{"formula": "Pt6Bi2As", "sg": "C2/m, monoclinic", "xc": "r2SCAN meta-GGA", "ε_1 at 633 nm": 2.2, "optical dielectric constant (imaginary part, 633 nm)": 26}
{"formula": "SbO2", "sg": "Pna21", "xc": "r2SCAN shifted to the HSE06 gap", "lowest photon energy with direct absorption coefficient α_dir ≥ 1 μm⁻¹ [eV]": 3.58, "calculated absorption edge offset above E_g [eV]": 0.29, "lowest photon energy with direct absorption coefficient α_dir ≥ 10 μm⁻¹ [eV]": 4.38, "direct absorption coefficient at 589 nm [per μm]": 0.00, "ideal solar cell efficiency for a 0.5 μm thick absorber with direct absorption only [%]": 1.1}
{"formula": "FeInGaF6", "sg": "C2, monoclinic", "xc": "HSE06 hybrid DFT", "magnitude of the largest Fe magnetic moment within atomic spheres [μ_B]": 3.51}
{"formula": "Hf2ZrPd", "sg": "P4/mmm, tetragonal", "xc": "r2SCAN meta-GGA", "partial DOS of Hf 5d states at E_F per eV and Hf atom": 0.87, "partial DOS of Zr 4d states at E_F per eV and Zr atom": 0.62, "partial DOS of Pd 4d states at E_F per eV and Pd atom": 0.25}
{"formula": "Bi2TeS2", "sg": "R3m, rhombohedral", "xc": "r2SCAN+rVV10 shifted to the HSE06 gap", "refractive index at 589 nm (E ⊥ c)": 5.33, "refractive index n in the crystallographic c direction at λ = 589 nm": 4.67}
{"formula": "Ag2Sb3S6", "sg": "C2/m, monoclinic", "case": "antimony-121 Mössbauer spectra", "xc": "r2SCAN meta-GGA", "site-averaged isomer shift δ_IS (rel. to InSb) [mm/s]": -7.27}
{"formula": "LaAu11Al", "sg": "C2/m", "xc": "r2SCAN meta-GGA", "volume-normalised absorption cross-section of a small spherical particle in water over 400–700 nm [μm²/μm³]": 23, "volume-normalised absorption cross-section of a small spherical particle in water over 700–1350 nm [μm²/μm³]": 3.6}
{"formula": "Tl3SeBr", "sg": "C2/m, monoclinic", "xc": "r2SCAN+rVV10", "convex hull distance ΔE_hull [meV/atom]": 64, "cohesive energy [eV/atom]": 2.83, "D_calc [g/cm³]": 7.85, "DFT+SOC formation energy [eV/atom]": -0.513}
{"formula": "TbIrGe", "sg": "Pnma", "xc": "r2SCAN meta-GGA", "average volume per atom [Å^3/atom]": 19}
{"formula": "hexalithium uranate", "sg": "R-3m, rhombohedral", "xc": "r2SCAN shifted to the HSE06 gap with spin–orbit coupling", "lowest photon energy with direct absorption coefficient α_dir ≥ 1 μm⁻¹ [eV]": 4.58, "calculated absorption edge offset above E_g [eV]": 0.89, "lowest photon energy with direct absorption coefficient α_dir ≥ 10 μm⁻¹ [eV]": 5.58, "direct absorption coefficient at 589 nm [per μm]": 0.00, "ideal solar cell efficiency for a 0.5 μm thick absorber with direct absorption only [%]": 0.1}
{"formula": "Sr2MnTiO5", "sg": "Ima2, orthorhombic", "xc": "r2SCAN+U", "hole mass parallel to the c-axis [m₀]": 2.9, "effective mass of holes in the a direction [m₀]": 15}
{"formula": "RhAu2Ga8", "sg": "C2/m, monoclinic", "xc": "r2SCAN meta-GGA", "mean Bader effective charge Q_B of Rh [e]": -0.96, "mean Bader effective charge Q_B of Au [e]": -0.98, "mean Bader effective charge Q_B of Ga [e]": 0.37}
{"formula": "FeSc2SnO6", "sg": "P1, triclinic", "xc": "r2SCAN+U", "calculated energy gap [eV]": 2.2}
{"formula": "Sr2Pt4Sn3As", "sg": "P-4m2, tetragonal", "xc": "r2SCAN meta-GGA", "electron occupation of the 5d subshell per platinum atom": 9.1, "band center ε_5d − E_F of occupied Pt states [eV]": -3.49, "electron occupation of the 5s subshell per tin atom": 1.5, "band center ε_5s − E_F of occupied Sn states [eV]": -7.84, "electron occupation of the 5p subshell per tin atom": 2.9, "band center ε_5p − E_F of occupied Sn states [eV]": -3.41}
{"formula": "Sc2PtSn", "sg": "P21/m", "xc": "r2SCAN meta-GGA", "absorptive part of the interband relative permittivity at 3 eV": 10, "absorptive part of the interband relative permittivity at 5 eV": 11}
{"formula": "Ag3Te2Se4", "sg": "C2/m, monoclinic", "xc": "r2SCAN+rVV10", "density of states at the Fermi energy including spin-orbit interaction [per eV per atom]": 0.33}
{"formula": "RhPt3Cu", "sg": "P21/m", "xc": "r2SCAN meta-GGA", "rhodium site moment [μ_B]": 0.75, "copper site moment [μ_B]": 0.05}
{"formula": "Ca2La2MgTi3O12", "sg": "P1", "xc": "r2SCAN meta-GGA", "bulk elastic modulus [GPa]": 159}
{"formula": "Ba2Ru2P2N", "sg": "C2/m", "xc": "r2SCAN meta-GGA", "unscreened Drude ħω_p [eV]": 2.76, "lowest principal unscreened plasma frequency [eV]": 1.68, "lowest-energy plasmon [eV]": 12.76, "α_s (opaque sample) [%]": 53, "fraction of daylight transmitted by a 10-nm-thick film [%]": 40, "width of the hyperbolic frequency range [eV]": 0.00}
{"formula": "KCeAgS3", "sg": "Cmcm, orthorhombic", "xc": "r2SCAN meta-GGA", "E_g (r2SCAN, no SOC) [eV]": 1.10}
{"formula": "Cs3Rb4KF8", "sg": "R-3m", "xc": "r2SCAN meta-GGA", "E_form [eV/atom]": -2.9}
{"formula": "Ag3PO4", "sg": "I-42m", "xc": "r2SCAN shifted to the HSE06 gap", "calculated absorption edge offset above E_g [eV]": 0.72, "lowest photon energy with direct absorption coefficient α_dir ≥ 10 μm⁻¹ [eV]": 5.12, "direct absorption coefficient at 589 nm [per μm]": 0.00, "ideal solar cell efficiency for a 0.5 μm thick absorber with direct absorption only [%]": 8.9}
{"formula": "Zn5Ga3", "sg": "Cmmm, orthorhombic", "xc": "r2SCAN meta-GGA", "DOS at the Fermi level [per eV per atom]": 0.28}
{"formula": "SrPdZnGa", "sg": "R3m, rhombohedral", "xc": "r2SCAN meta-GGA", "R(450 nm) [%]": 54, "R(550 nm) [%]": 59, "R(633 nm) [%]": 68, "R(650 nm) [%]": 69}